Simulation summary

[SOGGA] Bi2Sn3As6 (space group Cm), Pb substituting for Sn (site 3 of 3), 1 in 9: electronic density of states near the Fermi level (within about 0.4 eV) = 0.290 states/eV per atom
[HISS] cubic La3CoSn (space group Pm-3m, no. 221): electronic density of states near the Fermi level (within about 0.4 eV) = 0.536 states/eV per atom
[PBEsol] monoclinic Ta2NiRh3 (space group C2, no. 5): electronic density of states near the Fermi level (within about 0.4 eV) = 1.007 states/eV per atom
[optB88-vdW] monoclinic SrRuCuO5 (space group C2/c, no. 15), neutral vacancy on the Cu sublattice, 32-atom cell: electronic density of states near the Fermi level (within about 0.4 eV) = 0.627 states/eV per atom
[BEEF-vdW] Zr6BI12 (space group R-3), Pb substituting for Zr, 1 in 12 (remark: doubtful: the average over energy may be far from the value at the Fermi level itself, and can even change the other way): electronic density of states near the Fermi level (within about 0.4 eV) = 0.140 states/eV per atom
[OFR2] TiVCrMn (space group P4mm), Fe substituting for Mn, 1 in 8: electronic density of states near the Fermi level (within about 0.4 eV) = 1.109 states/eV per atom
[TM] A15 V3Ir (space group Pm-3n): electronic density of states near the Fermi level (within about 0.4 eV) = 0.797 states/eV per atom
[SG4] triclinic ordered GaAs0.25P0.25Sb0.5 (space group P-1, no. 2): electronic density of states near the Fermi level (within about 0.4 eV) = 0.427 states/eV per atom